Computed values

We ran r2SCAN on r2SCAN+rVV10 geometries on intact adsorbed HNMe2 on clean amorphous Al₂O₃ (adsorbate coverage of 0.90 per nm²) (remark: one small patch, and a learned potential made the glass) and found that its vacuum level with the adsorbate relative to that of the adsorbate-free surface is -1.35 eV.